First-principles data

r²SCAN predicts that V_C near the interface of SiO2 on the 4H polytype of SiC, (11-20) face (2.3 Å into the 4H-SiC from interface 1, at a site bonded to 4 Si) (remark: one site in one model; the carrier is trapped on other atoms nearby; involves a charge that breaks a bond of the interface's own; the same calculation in HSE06 missed its lab check) has an E_t − E_v (+1/0), 4H-SiC of 0.95 eV and an E_t − E_v (0/-1), 4H-SiC of 1.93 eV.